According to LDA, ordered ScTe0.5Se0.5 (P3m1, no. 156) has a formation energy of -1.33 eV per atom.

According to SevenNet-0+D3(BJ) (machine-learned potential), LiAsO2 (lithium metaarsenite) (P3m1, no. 156) has a formation energy of -1.43 eV per atom.

According to PBE, CrCaSi (P63/mmc, no. 194) has a formation energy of -0.01 eV per atom.

At the PBEsol level, ZnPtNb4 (C2/m, no. 12) shows a formation energy of -0.12 eV per atom.

At the PBE level, Ti2WNbO8 (P2/m, no. 10) shows a formation energy of -2.73 eV per atom.

According to LAK, BaBF4I (F-43m, no. 216) has a formation energy of -3.10 eV per atom.

According to MACE-MPA-0 (machine-learned potential), ZrSiO4 (zirconium(IV) silicate) (Ima2, no. 46) has a formation energy of -3.05 eV per atom. When ZrSiO4 (zircon, I41/amd) is measured, the formation enthalpy is -2033.4 kJ/mol.

At the PBE+D3(BJ) level, Ga4Te2SeS (P3m1) shows a formation energy of -0.42 eV per atom.

According to PBE, Li3CuNi3O8 (R-3m) has a formation energy of -1.10 eV per atom.

According to rSCAN, ordered MoS0.5Te1.5 (P3m1, no. 156) (remark: doubtful: it includes the strain energy of another functional's geometry) has a formation energy of -0.44 eV per atom.

According to SevenNet-0 (machine-learned potential), Pb3SnSe2Te2 (Pm, no. 6) (remark: doubtful: it includes the strain energy of another functional's geometry) has a formation energy of -0.46 eV per atom.

According to PET-MAD-S 1.6+D3(BJ) (machine-learned potential), Au2Rb2I3Cl3 (Fmm2, no. 42) has a formation energy of -1.12 eV per atom.

At the PBE+U level, FeSb2F12 (I-42d, no. 122) shows a formation energy of -2.64 eV per atom.

At the PBEsol level, Mg4ZnO5 (R-3m) shows a formation energy of -2.54 eV per atom.

According to PBE, PbGe7 (Pmm2, no. 25) has a formation energy of 0.12 eV per atom.

According to PBEsol, ordered NiSi0.25Ge0.75 (Pmn21, no. 31) (remark: doubtful: it includes the strain energy of another functional's geometry) has a formation energy of -0.42 eV per atom.

According to PBEsol, BaZrS3 (barium zirconium trisulfide) (P63/mmc, no. 194) has a formation energy of -1.83 eV per atom.

At the LAK level, Hf2ZrNbO8 (C222) (remark: doubtful: it includes the strain energy of another functional's geometry) shows a formation energy of -3.54 eV per atom.

According to PBEsol, Ti3Nb2N5 (Immm, no. 71) has a formation energy of -1.67 eV per atom.

According to LDA, V2Re2S7Te (P3m1, no. 156) (remark: doubtful: it includes the strain energy of another functional's geometry) has a formation energy of -0.69 eV per atom.

At the rSCAN level, In2GaAlO6 (Cm) (remark: doubtful: it includes the strain energy of another functional's geometry) shows a formation energy of -2.17 eV per atom.

According to r²SCAN, In2BP2As (Imm2) has a formation energy of -0.18 eV per atom.

At the revPBE level, AlBiSc2O6 (R3, no. 146) (remark: doubtful: it includes the strain energy of another functional's geometry) shows a formation energy of -2.52 eV per atom.

At the r²SCAN+D3(BJ) level, NbMo3Se8 (Pmm2) shows a formation energy of -0.80 eV per atom.

At the LDA level, Al3Cu3Ni2 (P-6m2, no. 187) (remark: doubtful: it includes the strain energy of another functional's geometry) shows a formation energy of -0.27 eV per atom.

According to r²SCAN, Ba3ZrHf2O9 (Cmmm) (remark: doubtful: it includes the strain energy of another functional's geometry) has a formation energy of -3.62 eV per atom.

At the AM05 level, SnPdCuAg (R3m, no. 160) (remark: doubtful: it includes the strain energy of another functional's geometry) shows a formation energy of -0.18 eV per atom.

According to rev-vdW-DF2, ScB3N4 (C2/m, no. 12) has a formation energy of -1.13 eV per atom.

At the PET-OMAD-S (machine-learned potential) level, ZnPbSe2 (R-3m, no. 166) shows a formation energy of -0.45 eV per atom.

According to SevenNet-0 (machine-learned potential), SnHfO4 (R-3m, no. 166) has a formation energy of -2.48 eV per atom.

At the PBE+U level, BaNi2V2O8 (barium nickel vanadate) (R-3, no. 148) shows a formation energy of -2.29 eV per atom.

At the PET-OMat-S (machine-learned potential) level, AlGaNP (Pmc21, no. 26) shows a formation energy of -0.57 eV per atom.